At the r²SCAN level, rhombohedral CdSnO₃ (ε_biax = +2.4% in the (10-10) plane) shows a lowest optical phonon at the zone centre (negative if imaginary) of 99.38 cm⁻¹, a mean electronic relative permittivity of 4.390 and a long-wavelength refractive index (mean over directions) of 2.095.